{"formula": "substitution step from [Zr(OH)4(H2O)2] + H4SiO4 to [Zr(H3SiO4)(OH)3(H2O)2] + H2O in water", "case": "ligand, in any protonation state: silicate", "xc": "r2SCAN-D4/SMD//B3LYP-D4 with no outer waters", "remark": "not checked against measurements, and ωB97M-V/SMD's mean absolute error on binding constants is 8.1 log units", "base-10 logarithm of the equilibrium constant at 25 °C": 4.4}
{"formula": "substitution step from [MoO2F(OH)(H2O)2] + HF to [MoO2F2(H2O)2] + H2O in water", "xc": "r2SCAN-D4/SMD//B3LYP-D4 with no outer waters", "remark": "not checked against measurements, and ωB97M-V/SMD's mean absolute error on binding constants is 8.1 log units", "base-10 logarithm of the equilibrium constant at 25 °C": 5.7}
{"formula": "the aqueous equilibrium [SiO2(OH)2]²⁻ + C2H6O2 ⇌ [SiO2(C2H5O2)(OH)]²⁻ + H2O", "case": "ligand, in any protonation state: ethylene glycol", "xc": "ωB97M-V/SMD//B3LYP-D4 with 12 explicit outer waters plus a DLPNO-CCSD(T) correction found without them", "remark": "not checked against measurements, and ωB97M-V/SMD's mean absolute error on binding constants is 1.8 log units", "base-10 logarithm of the equilibrium constant at 25 °C": 0.5}
{"formula": "the aqueous equilibrium [NbOF2(OH)(H2O)2] + HF ⇌ [NbOF3(H2O)2] + H2O", "xc": "ωB97M-V/C-PCM//B3LYP-D4 with no outer waters", "remark": "not checked against measurements, and ωB97M-V/SMD's mean absolute error on binding constants is 8.1 log units", "base-10 logarithm of the equilibrium constant at 25 °C": 6.6}
{"formula": "solution-phase exchange [B(OH)4]⁻ + HF ⇄ [BF(OH)3]⁻ + H2O (solvent: water)", "xc": "ωB97M-V/SMD//B3LYP-D4 with 12 explicit outer waters", "remark": "not checked against measurements, and ωB97M-V/SMD's mean absolute error on binding constants is 1.8 log units", "base-10 logarithm of the equilibrium constant at 25 °C": 5.6, "ΔG° of reaction at 25 °C [kJ mol⁻¹]": -32.1}
{"formula": "aqueous-phase complexation reaction Ti(OH)4(H2O)2 + C6H6O2 ⇌ Ti(C6H4O2)(OH)2(H2O)2 + 2 H2O", "case": "ligand, in any protonation state: catecholate", "xc": "ωB97M-V/C-PCM//B3LYP-D4 with no outer waters", "remark": "not checked against measurements, and ωB97M-V/SMD's mean absolute error on binding constants is 8.1 log units", "base-10 logarithm of the equilibrium constant at 25 °C": 5.9}
{"formula": "substitution step from [Hf(OH)4(H2O)2] + C2H2O4 to [Hf(C2O4)(OH)2(H2O)3] + H2O in water", "case": "ligand, in any protonation state: oxalate", "xc": "r2SCAN-D4/SMD//B3LYP-D4 with no outer waters", "remark": "not checked against measurements, and ωB97M-V/SMD's mean absolute error on binding constants is 8.1 log units", "base-10 logarithm of the equilibrium constant at 25 °C": 14.9}
{"formula": "aqueous ligand exchange reaction [SiO2(OH)2]²⁻ + C6H8O7 → [Si(C6H5O7)(OH)3]²⁻ + H2O", "case": "ligand, in any protonation state: citrate", "xc": "DLPNO-CCSD(T)/CBS//B3LYP-D4 plus ωB97M-V/SMD solvation with no outer waters", "remark": "not checked against measurements, and ωB97M-V/SMD's mean absolute error on binding constants is 8.1 log units", "base-10 logarithm of the equilibrium constant at 25 °C": 27.4}